Calculations on CHOH adsorbed on the Ru(0001) surface with 1.9 preadsorbed EtCp ligands per nm² (1.59 nm² cell) with optB88-vdW//rev-vdW-DF2 (remark: the same calculation in rev-vdW-DF2 missed its lab check on clean surfaces; an adsorbed state may be short-lived) yield a formation energy (against CH4(g), H2O(g) and H2(g)) of 1.26 eV.